Computed values

monoclinic B13N11 [C2/m]
functional: r²SCAN
ρ: 2.13 g/cm3
energy above the lowest-energy combination of other phases: 150 meV/atom
crystal binding energy relative to isolated atoms: 6.66 eV per atom

PtHg [P4/mmm], (201) surface
functional: r²SCAN
surface energy σ: 0.90 J m-2

D024 TiPd3 [P63/mmc], neutral Pd vacancy
functional: r2SCAN with the RPA's correction
Pd vacancy formation energy with RPA correction: 2.33 eV

Pd2Cd3 [P4132]
functional: r2SCAN+rVV10
G: 21 GPa
Young modulus: 61 GPa

rhombohedral Gd2MgZrO6(11-20) surface [R3]
functional: band alignment (HSE06, as a correction to r2SCAN)
remark: about 0.4 eV more on a face of like energy
HSE06 CBO vs. GaAs: 2.81 eV

orthorhombic Hf2NbN3 [Cmcm], Vac_N^{×}
functional: r²SCAN
total magnetic moment difference (cell with one vacancy minus perfect cell): 0.00 μB

rhombohedral Ti6In2Al2N3 [R-3m]
functional: r²SCAN
ρ: 5.49 g/cm3
crystal binding energy relative to isolated atoms: 5.31 eV per atom
density of states at the Fermi level: 0.387 per eV per atom

L12 Pt3Pb(111) surface [Pm-3m]
functional: r²SCAN
work function: 4.77 eV

tetragonal Ti3NbTc4(102) surface [I4/mmm]
functional: r²SCAN
work function: 3.93 eV

Cs2HgSnSe4 [P42/mcm]
functional: r2SCAN+rVV10
G: 16 GPa
Young modulus: 42 GPa

alpha-MgSO4
functional: r²SCAN
net magnetization: 0.00 Bohr magnetons per atom

KZr2In3 [I4/mmm]
functional: r2SCAN+rVV10
volume per atom: 30.8 Å^3/atom